First-principles data

We ran r²SCAN+D3(BJ) on MgCuO2 (space group Cmme) (ε_[010] = -1.5%, uniaxial) and found that its electronic DOS in a window of about ±0.2 eV centered on the Fermi energy is 0.250 states/eV per atom, its E_strained − E_unstrained is 1.691 meV/atom and its uniaxial stress σ (positive in tension) is -3.984 GPa.